DFT results

- AlIr6Zr (space group P4/mmm), uniaxially strained by -2% along [001]: BLYP average DOS within approximately ±0.2 eV of the Fermi level 0.805 states/eV per atom
- Ir6WMoGe8 (space group R3): PBEsol average DOS within approximately ±0.4 eV of the Fermi level 0.503 states/eV per atom